Simulation summary

Calculations on a V<sub>Ag</sub><sup>0</sup> center in SnAg<sub>4</sub>Se<sub>5</sub> (I4/m, tetragonal) (40-atom host supercell, chemical potentials taken from the elemental phases) with LDA (remark: doubtful: it includes the strain energy of another functional's geometry) yield a ΔE<sub>f</sub> of 0.48 eV. With PBEsol, we obtain for a F<sub>O</sub> center (site 3 of 6) in VIn<sub>2</sub>ZnO<sub>6</sub> (P1, triclinic) (1 of 18 replaced) an energy of substitution of -0.34 eV. Calculations on the Zr<sub>2</sub>NaAsTe<sub>2</sub>(11-20) surface (R-3m, rhombohedral) (film thickness 7.9 Å) with PBEsol yield a N(E) within ~0.2 eV of E<sub>F</sub> of 0.458 states/eV per atom. With r²SCAN+SOC, we obtain for the AlPt<sub>2</sub>CaSi(1 0 0) surface (P4/nmm, tetragonal) (film thickness 4.1 Å) (remark: doubtful) a N(E) within ~0.2 eV of E<sub>F</sub> of 0.351 states/eV per atom. Calculations on a neutral W-on-Y antisite in YWO4 (Cmmm) (24-atom cell) with r2SCAN yield a N(E) within ~0.4 eV of E<sub>F</sub> of 0.402 states/eV per atom. With PBEsol+D3(BJ), we obtain for B substituting for Si (site 1 of 2) in MgCdSi2P4 (I-4) (1 in 8) (remark: doubtful: it includes the strain energy of another functional's geometry) an energy of substitution of 1.34 eV. Calculations on Nb2TeSeS2 (Pm) with HSE06+D3(BJ) yield a N(E) within ~0.4 eV of E<sub>F</sub> of 0.578 states/eV per atom. Calculations on a P<sub>Se</sub> center (site 2 of 3) in GaMnLa<sub>3</sub>Se<sub>7</sub> (P6<sub>3</sub>, hexagonal) (1 of 28 replaced) with SOGGA (remark: not the ground state) yield a net spin magnetisation per cell of 19 μB and a max. atomic spin moment m<sub>s</sub> of 4.144 μB. Calculations on Sn<sub>3</sub>Pd<sub>2</sub>IrLa<sub>3</sub> (P-62m, hexagonal) with BEEF-vdW (remark: doubtful: it includes the strain energy of another functional's geometry) yield a heat of formation of -0.89 eV/atom. Calculations on a Hf<sub>Ta</sub> center in wolframite-type scandium tantalate (1 of 4 replaced) with PBEsol yield an energy of substitution of 1.26 eV. With HSE06, we obtain for the VZnAgO<sub>4</sub>(1 0 0) surface (I-4, tetragonal) (film thickness 10.1 Å) a calculated smallest valence-to-conduction band gap at the same k-point of 4.010 eV. Calculations on Pd<sub>3</sub>Se<sub>2</sub> (R32, rhombohedral) with LDA yield a calculated band-gap energy of 0.00 eV. With r²SCAN+SOC, we obtain for VNb<sub>2</sub>Ge<sub>6</sub> (C222, orthorhombic) a N(E) within ~0.4 eV of E<sub>F</sub> of 0.386 states/eV per atom. Calculations on a film, in (100) orientation, of AlGa<sub>3</sub>Zr<sub>3</sub> (thickness: approx. 10 Å, indexing: ordered cell, substitution: Cd for outermost Al) with HSE06 yield a calculated band-gap energy of 0.00 eV. With r2SCAN, we obtain for the A-gadolinia(0001) surface (film thickness 5.8 Å) a total magnetic moment per atom of 2.80 μB per atom. With PBEsol, we obtain for the Ra<sub>2</sub>TeF<sub>2</sub>(1 0 0) surface (I4/mmm, tetragonal) (film thickness 6.6 Å) a specific surface energy of 0.81 J/m^2. With PET-OMat-S (machine-learned potential), we obtain for LaCaBa (P4/nmm, tetragonal) a V/N of 46.7 A^3/atom. With r²SCAN+SOC, we obtain for the Au<sub>2</sub>IrMg<sub>3</sub>(1 1 0) surface (P4/mmm, tetragonal) (film thickness 13.4 Å) a work function Φ of 4.21 eV. Calculations on a Ga<sub>La</sub><sup>0</sup> center in Ga<sub>3</sub>Zn<sub>4</sub>PdLa<sub>2</sub> (P-4m2, tetragonal) (30-atom host supercell, chemical potentials taken from the elemental phases) with OFR2 (remark: doubtful: it includes the strain energy of another functional's geometry) yield a ΔE<sub>f</sub> of 3.58 eV. With r²SCAN-L, we obtain for a Br<sub>Cl</sub> center in Na<sub>2</sub>H<sub>4</sub>BO<sub>4</sub>Cl (P4/nmm, tetragonal) (1 of 4 replaced) (remark: doubtful: it includes the strain energy of another functional's geometry) an energy of substitution of 0.53 eV. With HSE06, we obtain for a film, in (010) orientation, of AlZnZr<sub>2</sub> (slab thickness of about 8 Å, surface indexed in the ordered cell) a work function Φ of 3.28 eV. With LDA, we obtain for a Rh<sub>Sr</sub> center in strontium orthostannate (Sr<sub>2</sub>SnO<sub>4</sub>) (P4<sub>2</sub>/ncm, tetragonal) (1 of 8 replaced) a net spin magnetisation per cell of 1 μB. Calculations on a S<sub>Se</sub> center (site 2 of 3) in NiPd<sub>3</sub>Se<sub>8</sub> (C2/m, monoclinic) (1 of 24 replaced) with r²SCAN+rVV10 yield an energy of substitution of 0.01 eV. With r2SCAN, we obtain for Si substituting for As (site 3 of 8) in In5Al3As8 (R3m) (1 in 24) an energy of substitution of 2.09 eV. With HSE06, we obtain for Au<sub>7</sub>Ni (Fm-3m, cubic) (remark: doubtful: the average over energy may be far from the value at the Fermi level itself, and can even change the other way) a N(E) within ~0.4 eV of E<sub>F</sub> of 0.283 states/eV per atom. Calculations on SnTiZr (P4/nmm, tetragonal) with PET-OMAD-S (machine-learned potential) yield a heat of formation of -0.52 eV/atom. With r²SCAN+SOC, we obtain for Pt<sub>6</sub>YB<sub>2</sub> (P-31m, trigonal) a N(E) within ~0.4 eV of E<sub>F</sub> of 0.301 states/eV per atom. Calculations on NiSrTeO<sub>6</sub> (P312, trigonal) with SevenNet-0 (machine-learned potential) yield a bulk elastic modulus of 87 GPa. With PET-OMAD-S+D3(BJ) (machine-learned potential), we obtain for wurtz-stannite GaCd<sub>2</sub>AgSe<sub>4</sub> an arithmetic mean of the Voigt and Reuss shear moduli of 15.12 GPa, a Young's modulus (Voigt–Reuss–Hill average) of 41.77 GPa, a ν<sub>VRH</sub> of 0.381, an isotropic aggregate V<sub>P</sub> of 3.659 km s⁻¹, a shear sound speed (polycrystalline) of 1.603 km s⁻¹ and a Debye characteristic temperature from elastic data of 183.4 K. Calculations on Mg3HfPd4 (P4/mmm) with PET-OMat-S (machine-learned potential) yield a lowest zone-center optical phonon frequency (negative if imaginary) of 55.83 cm⁻¹. Calculations on the (110) surface of LiTl (Pm-3m) (21.7 Å film) with HSE06 yield a calculated band-gap energy of 0.00 eV. With OFR2, we obtain for Ni substituting for Ru in La5Ru2Au (Fmmm) (1 in 8) a N(E) within ~0.4 eV of E<sub>F</sub> of 0.988 states/eV per atom.